HSE06, on r2SCAN+rVV10's cells run on Na2MgTe2 (P-3m1) finished: HSE06 band gap change under 1% in-plane tensile strain = -110 meV
HSE06, on r2SCAN+rVV10's cells run on trigonal Tl₂Zr₅Se₈Br₆ (P3̄, trigonal) finished: HSE06 band gap change under 1% in-plane tensile strain = 140 meV